| formula | symmetry | case | functional | remark | result |
|---|---|---|---|---|---|
| monoclinic ZrO₂ | P2₁/c | Cl dopant on an O site neighboring a Mg dopant on a Zr site, charge -2, spin 1/2, on the O site with 3 Zr at a mean 2.09 Å, about C1 symmetry, nucleus: Zr with 6 O at 2.12 to 2.29 Å and 1 Cl at 2.48 Å, with the most spin | DFT-HSE06 | hardly checked against measurements for such a metal; much of the isotropic part may be the PAW potential's error; the isotropic part is numerically unsure by about 3 MHz; the orbital term is left out, and may be large; the isotropic part lacks core polarization | isotropic hyperfine parameter a for zirconium-91 54.2 MHz |
| surface step ScBr₃* + H* → ScBr₂* + HBr* on the Sc/Si-terminated (010) surface of ScSi, indexed with axes c < a < b | - | - | rev-vdW-DF2 | this method missed its lab check; the path's real top is probably higher; probably too high; only an estimate, as no saddle converged; the top lies below the separated reactants or products | activation barrier from reactants adsorbed at infinite separation 2.93 eV |
| bare (111)-oriented palladium surface | - | O atom (bonded to C, and to Pd of the surface) of intact adsorbed Mo(CO)6, 0.95 nm⁻² coverage | r²SCAN on r²SCAN+rVV10 geometries | at best metastable, as a reacted form is lower | Bader charge on O in the ground state -1.12 e; net Bader charge of the core-ionized oxygen atom, core-hole charge included -0.76 e; core-hole-induced increase in the adsorbate's Bader electron count (overestimates CT) 0.86 |
| HNMe2 adsorbed on bare amorphous HfO2 | - | coverage 0.84 per nm², intact | r²SCAN+rVV10 | not checked against measurements; one small patch, and a learned potential made the glass | adsorption energy E_ads (negative = exothermic) -2.03 eV |
| Lu₂Au₂In | P4/mbm | single-crystalline, (100) top surface, in-plane current with I ⟂ [001], specularity parameter p = 0 at all surfaces | RPBE + a Boltzmann size-effect model | not checked against measurements; its bulk resistivity comes from a calculation that missed its lab check; the phonons aren't converged; the lattice has imaginary phonons at 295 K in one or more functionals | thin-film resistivity at 295 K and 5 nm thickness 75.0 uOhm cm; thin-film resistivity at 295 K and 10 nm thickness 65.0 uOhm cm; thin-film resistivity at 295 K and 20 nm thickness 59.9 uOhm cm |
| amorphous In2O3 | - | H atom (neighbours In at 1.85 Å (which has 5 O), In at 2.02 Å (5 O); nearest O at 2.58 and 2.62 Å) at an O vacancy holding one H (charge +1; as H on metal; the missing O was bonded to 4 In; nearest metals In at 2.3 Å, In at 2.4 Å, In at 2.5 Å, In at 2.5 Å and In at 3.0 Å) | LAK on r²SCAN geometries | such values missed their lab check, which had only other elements; a learned potential made the glass | ²H quadrupolar coupling constant (C_Q) 0.065 MHz; electric-field-gradient (EFG) asymmetry η 0.11 |
| dissociation of adsorbed SiH₃N(CH₃)₂ into adsorbed SiH₂N(CH₃)₂ and adsorbed H on the Si-terminated (011) surface of PtSi (b < a < c setting) precovered with 15.8 Si per nm² | - | periodic surface cell of 1.58 square nanometres | harmonic transition-state theory on rev-vdW-DF2 | this method missed its lab check on clean surfaces' barriers; the surface itself rearranges; the search may have missed a lower arrangement of the layer; may be too fast, as any rise to the separated fragments isn't counted | log10 of the forward rate coefficient in s⁻¹ at 200 °C 5.5; log10 of the forward rate coefficient in s⁻¹ at 300 °C 6.7; log10 of the forward rate coefficient in s⁻¹ at 400 °C 7.6; common logarithm of the reaction probability per molecule striking the surface from the gas at 300 °C -3.1 |
| WCl5 adsorbed on a free monolayer of WS2 | - | coverage 0.72 per nm², intact | HSE06-D3//r²SCAN+rVV10 | not checked against measurements | adsorption energy E_ads (negative = exothermic) -0.84 eV |
| reaction Ir(EtCp)(chd)* → Ir(EtCp)* + chd* on Ir(111) precovered with 5.6 NH per nm² | - | 1.61 nm² cell, chd: 1,3-cyclohexadiene | r²SCAN+rVV10//rev-vdW-DF2 | the same calculation in rev-vdW-DF2 missed its lab check on clean surfaces' barriers; the surface itself rearranges; counts from the reactant's rearranged layer; the top may be too high, as its layer is in a higher form than the reactant's; the search may have missed a lower arrangement of the layer; DFT didn't follow the whole path | ETS − E(gas-phase reactant) 1.37 eV |
| unsupported 6-cation-layer slab model of the (100) surface of cubic fluorite CeO₂ (Fm-3m) | - | surface loading of 3 HF for every 29 Å² of each face | r²SCAN+rVV10 | not checked against measurements | cation layer 1–2 spacing (surface layer = 1, avg. of both sides) 2.726 angstrom; cation layer 2–3 spacing (surface layer = 1, avg. of both sides) 2.715 angstrom; cation layer 3–4 spacing (surface layer = 1, avg. of both sides) 2.715 angstrom |
| WSi₂ | I4/mmm | phosphorus trapped by the tungsten vacancy, P coordinated by 7 Si and 1 W, vacancy formation energy included, P from PH₃ releasing H₂, removed W referenced to elemental W | RPBE on rescaled r²SCAN geometries | not checked against measurements; vacancy energies converge slowly with the cell's size in this crystal | dissolution energy neglecting zero-point vibrations 4.88 eV; zero-point-corrected dissolution energy (zero-point term from r²SCAN) 4.71 eV |
| α-Al₂O₃ | R3̄c | Mg dopant on an Al site neighboring a Si dopant on an Al site, charge -1, spin 1/2, about C1 symmetry, nucleus: Al with 6 O at 1.83 to 2.01 Å, 3.37 Å from the atom with the most spin | DFT-HSE06 | this charge is never the stable one; the isotropic part lacks core polarization | ²⁷Al Fermi contact coupling A_iso 20.8 MHz; b(²⁷Al) = (A∥ − A_iso)/2 1.19 MHz |
| a-InGaZnO (In:Ga:Zn = 2:1:2) | - | O atom (bonded to 2 In and 2 Zn; 3.54 Å from the defect) at an O vacancy with one H 2.2 Å away (charge -1; as H on metal; the missing O was bonded to 3 In and 1 Ga; the metals nearest to the vacant site are Ga at 1.6 Å, In at 2.2 Å, In at 2.5 Å, In at 2.5 Å and Ga at 3.4 Å) | DFT-r2SCAN | not checked against measurements; a learned potential made the glass; it may ionize in a larger cell; metals trap two of the electrons, and in HSE06 such forms are almost never as stable as charge +1; without the cell's charged background, about 0.2 eV higher per unit of positive charge; with the core hole its sign may differ | initial-state chemical shift of the O 1s binding energy from its mean in the defect-free film 0.33 eV; initial-state chemical shift of the O 1s XPS binding energy from the same atom's defect-free value 0.19 eV |
| atomic Cl on the Ni-terminated δ-Ni2Si(100) surface | - | axes b < a < c, 1.9 Cl atoms/nm², most stable site | r²SCAN+rVV10 on rescaled rev-vdW-DF2 geometries | the same calculation in rev-vdW-DF2 missed its lab check on pure metals; the clean slab may be magnetic | energy of HCl(g) → adsorbed Cl + ½ H₂(g), negative if exothermic -1.38 eV |
| gas-phase dissociative ionization e⁻ + Mn(OH)(Me-amd) → Mn(Me-amd)⁺ + OH + 2 e⁻ | - | Me-amd: N,N'-dimethylacetamidinato | ωB97M-V//ωB97X-D3(BJ) | not checked against measurements | reaction threshold energy from thermochemistry at 0 K 10.37 eV |
| β-Si3N4(0001) with 6.0 NH2 and 6.0 NH per nm² | - | band of the antisymmetric N-H stretch of weakly hydrogen-bonded NH2 bonded to Hf and Si (the higher in wavenumber of 2 such; one mode per cell) at the reacting site after the step N-HfCl2(NH2)* + NH3 → N-HfCl(NH2)2* + HCl (earlier: HfCl4 binds at N-H and loses Cl as HCl, then NH3 replaces the grafted group's Cl with NH2, releasing HCl), 1.5 nm² cell | r²SCAN+rVV10 | such values missed their lab check in r2SCAN+rVV10; the product may have lower forms; rough for a hydrogen-bonded group | anharmonic vibrational frequency in the Morse approximation 3438 cm-1 |
| amorphous In-Ga-Zn oxide (In:Ga:Zn = 10:1:1) | - | In atom (with a share of the trapped electrons; neighbours O at 2.07, 2.13 and 2.13 Å; H at 2.34 Å; nearest metal In at 2.97 Å; 1.66 Å from the defect) at an O vacancy with one H 3.6 Å away (charge -1; as H on metal; the missing O was bonded to 3 In and 1 Zn; the metals nearest to the vacant site are In at 1.7 Å, In at 2.0 Å, In at 2.3 Å, In at 3.5 Å and In at 3.9 Å) | LAK on r²SCAN geometries | such values missed their lab check, which had only other elements; a learned potential made the glass; it may ionize in a larger cell; metals trap two of the electrons, and in HSE06 such forms are almost never as stable as charge +1; the sign means little, as η is near 1 | ¹¹⁵In NMR quadrupolar coupling parameter C_Q 202 MHz; electric-field-gradient (EFG) asymmetry η 0.91 |
| Si(OEt)4 adsorbed on hydroxylated wurtzite ZnO(0001), with 5.6 bridging OH per nm² | - | adsorbed without dissociation, 0.92/nm² | rev-vdW-DF2//r²SCAN+rVV10 | not checked against measurements; the slab has an unscreened polarization field; a bond of the surface opens | adsorption energy E_ads (negative = exothermic) -1.73 eV |
| gaseous InCl2(OtBu) | - | name: (tert-butoxo)dichloroindium | binary-encounter-Bethe (BEB) theory on G0W0 levels//ωB97X-D3(BJ) | not checked against measurements | electron collisional ionisation rate coefficient in a Maxwellian plasma with kT_e = 2 eV 3.8e-16 m³/s; electron collisional ionisation rate coefficient in a Maxwellian plasma with kT_e = 3 eV 3.8e-15 m³/s; electron collisional ionisation rate coefficient in a Maxwellian plasma with kT_e = 5 eV 2.8e-14 m³/s; electron collisional ionisation rate coefficient in a Maxwellian plasma with kT_e = 10 eV 1.6e-13 m³/s |
| reaction Hf(N(CH3)2)2Cp(NH)* + H* → Hf(N(CH3)2)Cp(NH)* + HN(CH3)2* on Hf/N-terminated HfN(100) | - | - | rev-vdW-DF2 | the barrier may be far too high, as the path may not begin at the reactant's lowest pose | length of the breaking Hf-N bond in the transition state 3.52 angstrom; transition-state N–H distance for the bond being formed 1.41 angstrom; rigid-slab imaginary frequency at the first-order saddle point, given as a positive number 630 cm-1; net Bader charge of the adsorbate at the transition state -0.75 e; zero-point energy contribution to the forward activation barrier 0.00 eV |
| a-InGaZnO (In:Ga:Zn = 2:1:1) | - | Ga atom (bonded to 5 O at 1.85 to 1.98 Å), sample 8, generated by quenching, no defect introduced | DFT-r2SCAN | such values missed their lab check; a learned potential made the glass | ⁷¹Ga quadrupolar coupling constant C_Q 9.0 MHz; electric-field-gradient (EFG) asymmetry η 0.51 |
| sphalerite ZnSe | - | Li dopant on a Zn site neighboring a Se vacancy defect, ground-state structure at each charge state q | DFT-HSE06 | not checked against measurements | V_rel (q = +1, EF = VBM) 18.1 Å³; defect relaxation volume in charge state +1 at EF = E_CBM 29.6 Å³; dΔE_f/dε for (001) in-plane biaxial strain (positive in tension), q = +1, εF = 0 at the VBM -59 meV/%; dE_f/dε for uniaxial stress ∥ [110] (ε > 0 in tension, q = +1, EF = E_VBM, min. over orientations) -38 meV/%; max ∂E_form/∂ε for [110] uniaxial stress, tension positive, maximum taken over orientations, charge state q = +1, εF = VBM -22 meV/% |
| amorphous Ga-Zn oxide (Ga:Zn = 1:5) | - | H atom (of a hydroxyl; nearest O at 0.974 and 2.10 Å; its O has Zn at 2.16 Å (which has 4 O), Zn at 2.19 Å (4 O), Zn at 2.19 Å (4 O)) at interstitial H (charge -1; as a hydroxyl; nearest metals Zn at 2.3 Å, Zn at 2.5 Å, Zn at 2.8 Å, Zn at 3.0 Å and Zn at 3.4 Å) | HSE06 on r²SCAN geometries | such values missed their lab check, which had only other elements; a learned potential made the glass; metals trap two of the electrons, and in HSE06 such forms are almost never as stable as charge +1; includes a lasting rearrangement of the glass | ²H quadrupolar coupling constant (C_Q) 0.280 MHz; electric-field-gradient (EFG) asymmetry η 0.03 |
| HfSiO4 | I41/amd | Al on Si's site next to Ti on Hf's site, charge +2, spin 3/2, about C1 symmetry, nucleus: Al with 4 O at 1.69 to 1.81 Å, part of the defect, 1.81 Å from the atom with the most spin | r²SCAN on HSE06 geometries | - | ²⁷Al quadrupolar coupling constant -13.4 MHz; integrated spin magnetization in the atom's Voronoi volume -0.010 electrons |
| zinc-blende GaP | - | Hg dopant on a Ga site, charge 0, spin 1/2, about Cs symmetry, nucleus: P with 3 Ga at 2.33 to 2.34 Å and 1 Hg at 2.54 Å, with the most spin | PBEsol on HSE06 geometries | probably depends on the cell's size; sensitive to the k-mesh; the isotropic part lacks core polarization; in a test radical the isotropic part was over 25% off the all-electron value | isotropic component of the phosphorus-31 hyperfine tensor 40.0 MHz; ³¹P anisotropic hyperfine coupling constant b (A∥ = a + 2b) 43.8 MHz |
| InGaZnO₄ in non-crystalline form | - | reaction Ga-O + NH3 → Ga-NH2 + H-O of one molecule with one Ga-O bond, for cleavage of one 1.85 Å bond chosen for its low final-state energy, with attack on Ga bound to 5 O and the leaving O bridging 1 Ga and 2 In at 97° and 150° to the cleaved bond | PBE0-D3(BJ) on r²SCAN+rVV10 geometries | barely checked against measurements; a learned potential made the glass; other bonds change too; probably about 0.2 eV too low, to judge by coupled cluster on molecules; the search is unsure in glasses with a metal; the attacked bond doesn't fully break; includes a lasting rearrangement of the glass | energy of the transition state with respect to the separated reactants (free molecule and glass) 1.29 eV |
| amorphous In-Zn oxide (In:Zn = 1:5) | - | O atom (bonded to 1 In and 3 Zn; 3.74 Å from the defect) at an O vacancy (charge +2; the missing O was bonded to 4 Zn; nearest metals Zn at 1.9 Å, Zn at 1.9 Å, Zn at 2.1 Å, Zn at 2.3 Å and Zn at 3.4 Å) | DFT-r2SCAN | not checked against measurements; a learned potential made the glass; includes a lasting rearrangement of the glass; without the cell's charged background, about 0.2 eV higher per unit of positive charge; with the core hole its sign may differ | initial-state chemical shift of the O 1s binding energy from its mean in the defect-free film -0.08 eV; initial-state chemical shift of the O 1s XPS binding energy from the same atom's defect-free value -0.10 eV |
| one additional H atom incorporated in an amorphous Ti₄₇N₃₃O₂₀ matrix | - | averaged over cells, tunneling neglected | RPBE + harmonic transition-state theory on rescaled r²SCAN geometries and vibrations | not checked against measurements; for H in metallic glasses such barriers are mostly above the measured ones; a learned potential made the glass; may be off by several orders of magnitude | log10 diff. coeff. (m²/s) at 25 °C -33.1; log10 diff. coeff. (m²/s) at 100 °C -27.7; log10 diff. coeff. (m²/s) at 400 °C -18.1 |
| (Zn, Ti)-codoped w-GaN with Zn on 8.33% and Ti on 8.33% of cation sites | - | (0001)-oriented film at 0% epitaxial strain, biaxial, one Ga₄₀Zn₄Ti₄N₄₈ special quasirandom structure, uniform switching through the hexagonal layered (h-BN-type) phase | HSE06 on r²SCAN+rVV10 geometries | - | calculated Eg (at the transition state) 2.94 eV |
| diamond-cubic Ge | Fd3̄m | substitutional N dopant neighboring a substitutional Sn dopant, C_3v configuration in the 0 charge state, lattice constants fixed at measured values | DFT-r2SCAN | - | mean N–Ge distance over 3 neighbors of the defect N atom in a 64-site cell with one k-point 2.112 angstrom; total magnetic moment (spin contribution) 1 Bohr magnetons |
| bare 4H-SiC (112̄0) slab | - | etch step SF6(g) → 4 F (each on 1 Si) + SF2 (on 1 C) (SF6 breaking its S-F bond), in-plane supercell area: 1.07 nm2 | RPBE//r²SCAN+rVV10 | not checked against measurements | E_ads before reaction (negative = bound) 0.20 eV |
| ZB GaAs | - | Be dopant on a Ga site neighboring a S dopant on an As site, charge 0, atom: Be with 1 S at 2.29 Å and 3 As at 2.30 Å, part of the defect | r²SCAN ΔSCF | such values missed their lab check, which had only other elements; one k-point can split like atoms by about 0.3 eV | Be 1s core-level shift with respect to Be_Ga in the -1 charge state 0.84 eV |